DFT results

Within PET-OMAD-S (machine-learned potential), CdHgTe2 (space group R3m, #160) is found to have a Hill-averaged shear modulus GH of 10.51 GPa, a Young's modulus E in the Hill approximation of 28.93 GPa, a C11 of 57.62 GPa, a C12 of 31.96 GPa, a C13 of 27.37 GPa and a C33 of 60.81 GPa.

Within PET-OMAD-S (machine-learned potential), HfTi2C3 (space group I4/mmm, #139) is found to have a Hill-averaged shear modulus GH of 163.2 GPa, a Young's modulus E in the Hill approximation of 399.9 GPa, a C11 of 452.5 GPa, a C12 of 169.6 GPa, a C13 of 101.2 GPa and a C33 of 532.7 GPa.

cubic K3Bi (space group Fm-3m) was studied in DFT-PBEsol, where its Hill-averaged shear modulus GH equals 6.84 GPa, its Young's modulus E in the Hill approximation equals 17.46 GPa, its C11 equals 16.00 GPa, its C12 equals 11.57 GPa and its C44 equals 13.87 GPa.

Within DFT-PBEsol, La2S3 (space group P-3m1) is found to have a Hill-averaged shear modulus GH of 21.71 GPa, a Young's modulus E in the Hill approximation of 58.29 GPa, a C11 of 103.8 GPa, a C12 of 65.14 GPa and a C13 of 52.26 GPa.

Within DFT-PBEsol, rock-salt CaTe (space group Fm-3m) (-1% biaxial strain in the (001) plane) is found to have a Hill-averaged shear modulus GH of 26.57 GPa, a Young's modulus E in the Hill approximation of 66.24 GPa, an E(ε) − E(0) of 2.144 meV/atom, a mean biaxial stress (tension positive) of -1.113 GPa and a νH of 0.247.

Within DFT-PBEsol, marcasite-type iron diphosphide is found to have a Hill-averaged shear modulus GH of 165.9 GPa, a Young's modulus E in the Hill approximation of 390.4 GPa, a νH of 0.177, a longitudinal sound velocity vl (polycrystalline) of 8.927 km s⁻¹ and a shear sound speed (polycrystalline) of 5.594 km s⁻¹.

WNbGeSi3 (space group P4mm, #99) was studied in PET-OMat-S (machine-learned potential), where its Hill-averaged shear modulus GH equals 127.8 GPa, its Young's modulus E in the Hill approximation equals 309.2 GPa, its C11 equals 282.0 GPa, its C12 equals 140.2 GPa, its C13 equals 94.60 GPa and its C33 equals 376.8 GPa.

delafossite copper scandium oxide (space group R-3m, #166) was studied in PET-OMat-S (machine-learned potential), where its Hill-averaged shear modulus GH equals 46.07 GPa, its Young's modulus E in the Hill approximation equals 124.3 GPa, its C11 equals 203.7 GPa, its C12 equals 67.62 GPa, its C13 equals 94.19 GPa and its C33 equals 370.4 GPa.

Within PET-OMAD-S (machine-learned potential), B1 scandium(III) nitride is found to have a Hill-averaged shear modulus GH of 162.2 GPa, a Young's modulus E in the Hill approximation of 379.6 GPa, a C11 of 404.2 GPa, a C12 of 85.39 GPa, a C44 of 164.2 GPa and a Γ-point frequency of the computational cell's topmost phonon branch of 546.4 cm-1.

magnesium germanium nitride (space group P3m1, #156) (biaxially strained by +1.5% in the (0001) plane) was studied in DFT-PBEsol, where its Hill-averaged shear modulus GH equals 68.81 GPa, its Young's modulus E in the Hill approximation equals 174.2 GPa, its C11 equals 224.8 GPa, its C12 equals 83.62 GPa, its C13 equals 62.19 GPa and its C33 equals 252.2 GPa.

Within PET-OMAD-S (machine-learned potential), ullmannite-type PdSbS (space group P213, #198) is found to have a Hill-averaged shear modulus GH of 37.26 GPa, a Young's modulus E in the Hill approximation of 99.19 GPa, a C11 of 157.5 GPa, a C12 of 68.06 GPa, a C44 of 32.98 GPa and a νH of 0.331.

B2NAs (space group P-4m2, #115) (biaxially strained by +1% in the (100) plane) was studied in DFT-PBEsol, where its Hill-averaged shear modulus GH equals 167.7 GPa, its Young's modulus E in the Hill approximation equals 390.0 GPa, its E(ε) − E(0) equals 2.922 meV/atom, its mean biaxial stress (tension positive) equals 5.035 GPa, its νH equals 0.163 and its longitudinal sound velocity vl (polycrystalline) equals 9.344 km s⁻¹.